Calculated properties

1. h-BN (space group P63/mmc), B on N's site next to interstitial H, at the measured lattice, charge 0, spin 1/2, about Cs symmetry, nucleus: B with 3 N at 1.44 to 1.45 Å, 3.96 Å from the atom with the most spin, mean of 2 alike: HSE06 (remark: in a test radical the isotropic part was over 25% off the all-electron value) smallest-magnitude principal value of the ¹¹B hyperfine tensor 7.15 MHz, intermediate-magnitude principal value of the ¹¹B hyperfine tensor 7.59 MHz, ¹¹B hyperfine tensor eigenvalue of largest magnitude 11.5 MHz, core spin-polarisation contribution to the ¹¹B Fermi contact term -0.81 MHz